PtO2 (P6_3mc), two-dimensional crystal, 1L | DFT (PBEsol) | ionization potential 7.04 eV